Computed values

With DFT-r2SCAN, we obtain for T2-V5B2Si (+2% uniaxial strain parallel to [001]) a mean transverse strain of -0.382 %.

With DFT-PBEsol, we obtain for Ge5Si7 in P3m1 (+2% uniaxial strain along [1-100]) a mean transverse strain of -0.447 %.

Calculations on PbSi5Ge6 in P3m1, no. 156 (+1% uniaxial strain parallel to [0001]) with DFT-PBE yield a mean transverse strain of -0.246 %.

Calculations on Ba2ZrPbO6 in P4/mmm, no. 123 (+2% uniaxial strain parallel to [001]) with DFT-PBEsol yield a mean transverse strain of -0.412 %.

With DFT-PBE, we obtain for GeY2S4 in I-4m2, no. 119 (+2.25% uniaxial strain parallel to [001]) a mean transverse strain of -0.252 %.

Calculations on W3MoS2Te6 in Pm (-1.2% uniaxial strain along [100]) with r²SCAN+D3(BJ) yield a mean transverse strain of 0.404 %.

Calculations on NbWS2Se2 in P-6m2, no. 187 (+1.5% uniaxial strain parallel to [0001]) with PBE+D3(BJ) yield a mean transverse strain of -0.063 %.

With DFT-r2SCAN, we obtain for Si5CGe4 in R3m, no. 160 (-2% uniaxial strain parallel to [0001]) a mean transverse strain of 0.370 %.

Calculations on PdNiZn2 in P4/mmm (+1.6% uniaxial strain along [110]) with DFT-PBE yield a mean transverse strain of -0.465 %.

Calculations on wurtzite ZnO in P6_3mc, no. 186 (-1.2% uniaxial strain parallel to [0001]) with DFT-PBE yield a mean transverse strain of 0.386 %.

With DFT-PBE, we obtain for Si2GeSn in P3m1, no. 156 (+1.5% uniaxial strain parallel to [11-20]) a mean transverse strain of -0.280 %.

Calculations on SnSiGe2 in P-4m2, no. 115 (+3.6% uniaxial strain parallel to [001]) with DFT-PBE yield a mean transverse strain of -0.902 %.

With DFT-PBEsol, we obtain for GaAlP2 in P3m1, no. 156 (+2% uniaxial strain parallel to [1-100]) a mean transverse strain of -0.470 %.

Calculations on CdZnTe2 in R3m, no. 160 (+1% uniaxial strain parallel to [11-20]) with DFT-PBE yield a mean transverse strain of -0.297 %.

Calculations on Zn2SSe in P3m1, no. 156 (+3% uniaxial strain parallel to [11-20]) with DFT-r2SCAN yield a mean transverse strain of -0.891 %.

Calculations on MoN in P6_3/mmc, no. 194 (-4.5% uniaxial strain parallel to [0001]) with DFT-PBE yield a mean transverse strain of 1.334 %.

With DFT-PBE, we obtain for Mn6SnGeC2 in P4/mmm (+3% uniaxial strain along [001]) a mean transverse strain of -0.466 %.

Calculations on ScTlSe2 in R-3m, no. 166 (-1.2% uniaxial strain parallel to [0001]) with DFT-PBEsol yield a mean transverse strain of 0.374 %.

With DFT-PBEsol, we obtain for Bi2O2Se in I4/mmm, no. 139 (-4.5% uniaxial strain parallel to [001]) a mean transverse strain of 1.016 %.

With DFT-PBE, we obtain for SnSi7C8 in P3m1 (-1.5% uniaxial strain along [11-20]) a mean transverse strain of 0.221 %.

Calculations on W6AlSiC4 in P-6m2, no. 187 (-1% uniaxial strain parallel to [1-100]) with DFT-PBEsol yield a mean transverse strain of 0.328 %.

With DFT-PBE, we obtain for 15R-ZnS in R3m, no. 160 (+1% uniaxial strain parallel to [1-100]) a mean transverse strain of -0.281 %.

Calculations on NiAs-type MnSe (-1% uniaxial strain parallel to [1-100]) with DFT-PBE yield a mean transverse strain of 0.248 %.

With DFT-PBEsol, we obtain for SnGe3 in R3m, no. 160 (+1% uniaxial strain parallel to [0001]) a mean transverse strain of -0.188 %.

Calculations on WMoSe3Te in P3m1 (-4.5% uniaxial strain along [1-100]) with rev-vdW-DF2 yield a mean transverse strain of 0.953 %.

With DFT-PBEsol, we obtain for LiSbTe2 in P-3m1, no. 164 (-2% uniaxial strain parallel to [0001]) a mean transverse strain of 0.485 %.

Calculations on WSiC2 in P6_3mc, no. 186 (-3% uniaxial strain parallel to [0001]) with DFT-PBE yield a mean transverse strain of 0.774 %.

With DFT-PBEsol, we obtain for Ga3AlAs4 in P3m1, no. 156 (-1.5% uniaxial strain parallel to [0001]) a mean transverse strain of 0.290 %.

Calculations on TaNbN in P3m1, no. 156 (-1% uniaxial strain parallel to [0001]) with DFT-PBEsol yield a mean transverse strain of 0.340 %.

Calculations on Al3P2As in P3m1, no. 156 (-0.75% uniaxial strain parallel to [1-100]) with DFT-PBE yield a mean transverse strain of 0.184 %.

Calculations on Si2CGe in P3m1, no. 156 (+0.75% uniaxial strain parallel to [1-100]) with DFT-PBEsol yield a mean transverse strain of -0.183 %.

Calculations on Cu2GaAlO4 in P-3m1, no. 164 (-1% uniaxial strain parallel to [11-20]) with DFT-PBEsol yield a mean transverse strain of 0.201 %.